DFT results

compound & case & method & remark & mean optical dielectric constant \\
\hline
polar orthorhombic (Pca21) ZrO$_2$ with Sr on 6.25% of the cation sites and Ta on 12.5% of the cation sites & cell and ions relaxed to zero stress, single Zr$_{26}$Ta$_4$Sr$_2$O$_{64}$ SQS cell & DFT (PBEsol) & not checked against measurements & 5.51 \\
Hf$_{0.5}$Zr$_{0.5}$O$_2$, tetragonal, S.G. P42/nmc, N on 3.12% of anion sites, compensating O vacancies on 1.56% of O sites & ε$_{xx}$ = ε$_{yy}$ = -2% referred to the polar phase's (001) plane, this phase's own lowest-energy orientation, one SQS realization, Hf$_{16}$Zr$_{16}$O$_{61}$N$_2$ & DFT (PBEsol) & not checked against measurements; the tetragonal cell is distorted, and is tetragonal only on average & 5.48 \\
tetragonal (P42/nmc) Hf0.5Zr0.5O2 with Al on 3.12% of the cation sites, Gd on 3.12% of the cation sites and compensating vacancies on 1.56% of the O sites & stress-free, one quasi-random Hf15Zr15AlGdO63 cell & r2SCAN+rVV10 & not checked against measurements & 4.83 \\
(Ca, Ta) co-doped monoclinic Hf$_{0.5}$Zr$_{0.5}$O$_2$ (P21/c) with 3.12% Ca and 6.25% Ta on the cation sites & cell and ions relaxed to zero stress, single Zr$_{15}$Hf$_{14}$Ta$_2$CaO$_{64}$ SQS cell & r2SCAN meta-GGA & not checked against measurements & 4.73 \\
monoclinic (P21/c) HfO2 with S on 6.25% of the anion sites & stress-free, Hf32O60S4 cell & DFT (PBEsol) & not checked against measurements & 5.47 \\
monoclinic (P21/c) ZrO2 with Ge on 6.25% of the cation sites and Ti on 6.25% of the cation sites & stress-free, one quasi-random Zr28Ge2Ti2O64 cell & DFT (PBEsol) & not checked against measurements & 5.40 \\
Tm-doped monoclinic ZrO$_2$ (P21/c) with Tm on 6.25% of cation sites and charge-compensating vacancies on 1.56% of O sites & cell and ions relaxed to zero stress, single Zr$_{30}$Tm$_2$O$_{63}$ SQS cell & DFT-LDA & not checked against measurements & 5.21 \\
P42/nmc tetragonal HfO$_2$ containing 3.12% yttrium and 3.12% vanadium on the metal sites & cell and ions relaxed to zero stress, single Hf$_{30}$YVO$_{64}$ SQS cell & DFT (PBEsol) & not checked against measurements; the tetragonal cell is distorted, and is tetragonal only on average; the cell is held, and may deform if free & 5.18 \\
polar orthorhombic (Pca21) ZrO$_2$ with Sr on 6.25% of the cation sites and Nb on 12.5% of the cation sites & cell and ions relaxed to zero stress, single Zr$_{26}$Nb$_4$Sr$_2$O$_{64}$ SQS cell & DFT-LDA & not checked against measurements & 5.62 \\
monoclinic (P21/c) ZrO2 with Eu on 12.5% of the cation sites and compensating vacancies on 3.12% of the O sites & stress-free, one quasi-random Zr28Eu4O62 cell & r2SCAN+rVV10 & not checked against measurements & 4.75 \\
Pr-doped monoclinic Hf$_{0.5}$Zr$_{0.5}$O$_2$ (P21/c) with Pr on 12.5% of cation sites and charge-compensating vacancies on 3.12% of O sites & cell and ions relaxed to zero stress, single Hf$_{14}$Zr$_{14}$Pr$_4$O$_{62}$ SQS cell & r2SCAN meta-GGA & not checked against measurements & 4.61 \\
t-HfO$_2$:Tb (P42/nmc) with 18.8% Tb on the cation sublattice and 4.69% charge-compensating V_O on the O sublattice & cell and ions relaxed to zero stress, single Hf$_{26}$Tb$_6$O$_{61}$ SQS cell & DFT-LDA & not checked against measurements; the tetragonal cell is distorted, and is tetragonal only on average; nearer to cubic than to tetragonal & 5.03 \\